Computed values

[SCAN] S2 Se2 Sn1 Zr1 in Cmm2, 2 + 2 superlattice (remark: doubtful: it includes the strain energy of another functional's geometry): formation energy = -0.87 eV per atom
[SCAN] Mo1 S2 Se2 W1 in P3m1, 4 + 4 superlattice (remark: doubtful: it includes the strain energy of another functional's geometry): formation energy = -0.74 eV per atom
[r²SCAN+D3(BJ)] Mo4 S4 Se3 Te1 in Pm: formation energy = -0.83 eV per atom
[DFT-r2SCAN] Ag2 Cu4 Ni1 Pt1 in P4/mmm, 2 + 2 superlattice (remark: doubtful: it includes the strain energy of another functional's geometry): formation energy = 0.06 eV per atom
[MACE-MPA-0 (machine-learned potential)] C1 Ge3 Pb1 Si2 Sn1 in Pmm2, 1 + 1 superlattice: formation energy = 0.31 eV per atom
[DFT-r2SCAN] As2 Ba1 Pt2 Sr1 in P-3m1, 1 + 1 superlattice (remark: doubtful: it includes the strain energy of another functional's geometry): formation energy = -1.12 eV per atom
[PET-MAD-S 1.6 (machine-learned potential)] tantalum disulphide, two-dimensional (2D) nanosheet (remark: doubtful: it includes the strain energy of another functional's geometry): formation energy = -1.19 eV per atom
[DFT-PBEsol] Fe2Ni2Co in P4/m, 1 + 1 superlattice: formation energy = -0.03 eV per atom
[DFT (LDA)] Zr2N in P42/mnm (remark: doubtful: it includes the strain energy of another functional's geometry): formation energy = -1.54 eV per atom
[DFT-PBEsol] Sc2AlInN4 in Pmma, 2 + 2 superlattice: formation energy = -1.21 eV per atom
[DFT-PBE] Cd1 Hg1 Se1 Te1 in Pmm2 (remark: doubtful: it includes the strain energy of another functional's geometry): formation energy = -0.36 eV per atom
[rev-vdW-DF2] Bi1 Ge2 Sb1 Se5, two-dimensional (2D) nanosheet: formation energy = -0.26 eV per atom
[DFT-PBEsol] Co3 Ge2 in P-6m2: formation energy = -0.17 eV per atom
[DFT-r2SCAN] Ag2InGaSe4 in I-4, 3 + 3 superlattice: formation energy = -0.54 eV per atom
[LAK] HfIn in Pnma (remark: doubtful: it includes the strain energy of another functional's geometry): formation energy = 0.05 eV per atom
[DFT-PBEsol] Hf1 N4 W2 Zr1 in P-6m2, 1 + 1 superlattice: formation energy = -1.10 eV per atom
[DFT-PBEsol] Ba2CoAgAs2 in Pmm2: formation energy = -0.61 eV per atom
[MACE-MPA-0 (machine-learned potential)] Cu2 Ga1 In1 O4 in P-3m1, 1 + 1 superlattice: formation energy = -1.33 eV per atom
[DFT-PBEsol] Cd1 Mg1 S1 Se1 in Pc, 2 + 2 superlattice: formation energy = -0.95 eV per atom
[PET-OMat-S (machine-learned potential)] C1 N1 Nb1 Ta1 in Pma2, 2 + 2 superlattice: formation energy = -0.82 eV per atom
[DFT (LDA)] ordered TiSi0.5Ge0.5 in Pmmm: formation energy = -0.55 eV per atom
[PBE+D3(BJ)] As1 B1 In1 N1 in R3m (remark: doubtful: it includes the strain energy of another functional's geometry): formation energy = -0.10 eV per atom
[SevenNet-0 (machine-learned potential)] K1 O1 Se1 Tl1 in Pmm2: formation energy = -0.77 eV per atom
[DFT-r2SCAN] Ga1 Hf2 Pt1 in Pmmm: formation energy = -0.72 eV per atom